DFT results

Compound & Symmetry & Case & Functional & Remark & Result \\
\hline
ordered Ba0.25Sr0.75TiO3 & I4mm & neutral V_Sr defect, Wyckoff position 4b (0, 0.5, 0.5), in the Sr-rich limit & DFT (r2SCAN) & - & E_f 9.4 eV \\
wurtzite AlN & P63mc & C_N-V_Al pair & DFT (r2SCAN) & C_N–v_Al(+2) can rearrange into a lower defect; C_N–v_Al(+2) may not be converged; C_N–v_Al can rearrange into a lower defect & (2+/2-) CTL above the VBM 1.91 eV \\